Simulation summary

Ga2Sr in P6/mmm (face: (1 0 1), rich: Sr) was studied in r2SCAN, where its surface energy of the lowest termination of (101) at the Sr-rich limit equals 0.55 J/m² and its work function of the lowest termination of (101) at the Sr-rich limit equals 2.38 eV.